DFT results

α-cristobalite SiO2(101) surface with 4.9 single silanol groups per nm², O atom (in C4H12NO3Si; bonded to O and Si) of the adsorbed product of the step O-SiH2(NHtBu)* + O3 → O-SiH(NHtBu)(OOOH)* (earlier: SiH2(NHtBu)2 binds at O-H and loses NHtBu as tBuNH2), adsorption density 0.61 nm⁻²; r²SCAN ΔSCF on r²SCAN+rVV10 geometries (remark: its lab check passed, but had no case like this; the product may have lower forms); initial-state part of the O 1s shift (relative to the substrate's own line) 1.25 eV